We ran r2SCAN meta-GGA on MnFe2Ni (R-3m) (remark: doubtful) and found that its bulk modulus is 151 GPa. We ran PET-MAD-S 1.6 (machine-learned potential) on Sr2MgBi2 (Cmc21) and found that its bulk modulus is 27 GPa. When NpH2 (Fm-3m) is calculated with DFT-LDA (remark: not the ground state), the bulk modulus is 89 GPa. When Fr3Y2LuS6 (C2/m) is calculated with HSE06 hybrid DFT, the bulk modulus is 44 GPa. When Ca3Cu7Mg2 (R-3m) is calculated with r2SCAN meta-GGA, the bulk modulus is 64 GPa. When Ta8AgAu3 (P1) is calculated with EAM (force field) (remark: doubtful: it relaxed to a cell whose proportions differ from the given one's by over 8%), the bulk modulus is 161 GPa. When Sr2Ca4SeTe5 (C2/m) is calculated with PET-MAD-S 1.6+D3(BJ) (machine-learned potential), the bulk modulus is 41 GPa. When Ba2AuAs (Fm-3m) is calculated with r2SCAN meta-GGA, the bulk modulus is 39 GPa. When LaRhCoAs2 (P4/nmm) is calculated with SevenNet-0 (machine-learned potential), the bulk modulus is 129 GPa. When MoSiGe (P3212) is calculated with DFT (PBEsol), the bulk modulus is 200 GPa. We ran EAM (force field) on FePd2Pt2 (Cm) and found that its bulk modulus is 258 GPa. When Ir2PdGa3 (P4/mmm) is calculated with PET-OMat-S (machine-learned potential), the bulk modulus is 177 GPa. When Zr3Ti3Ta2N2 (Fmmm) is calculated with DFT (PBEsol), the bulk modulus is 177 GPa. We ran MACE-MPA-0 (machine-learned potential) on Na2LiCoH6 (P-3m1) and found that its bulk modulus is 32 GPa. We ran DFT (PBEsol) on MnFe2Co3 (Cmmm) and found that its bulk modulus is 198 GPa. We ran r2SCAN meta-GGA on CaMgS2O8 (P-3m1) and found that its bulk modulus is 84 GPa. We ran r2SCAN meta-GGA on Ca2AgInSe4 (I-42m) and found that its bulk modulus is 40 GPa. We ran PET-OMat-S (machine-learned potential) on Nb5Ru (P4/mmm) and found that its bulk modulus is 192 GPa. When Ga2AlIn3N6 (P1) is calculated with MACE-MPA-0+D3(BJ) (machine-learned potential), the bulk modulus is 136 GPa. When FeMnCo2Ni8 (P-31m) is calculated with DFT (PBEsol), the bulk modulus is 215 GPa. When Cd2Hg2Mg3Zn3Se10 (Pm) is calculated with PET-OMAD-S (machine-learned potential), the bulk modulus is 52 GPa. When Ti2Rh5Si (Pbam) is calculated with HSE06 hybrid DFT, the bulk modulus is 256 GPa. When Pt5Ni4 (I4/mmm) is calculated with DFT (PBEsol), the bulk modulus is 253 GPa. We ran DFT (PBEsol) on Ca6AuSb2 (P-62m) and found that its bulk modulus is 40 GPa.